Calculated properties

## SnSc₂Se₂S₂ in Cm, #8
AM05 results
volume: 24.4 Å³/atom

## BiTaGa₂O₈ in Cmmm, #65
SevenNet-l3i5 (machine-learned potential) results
lowest optical phonon at the zone centre (negative if imaginary): 68.05 cm⁻¹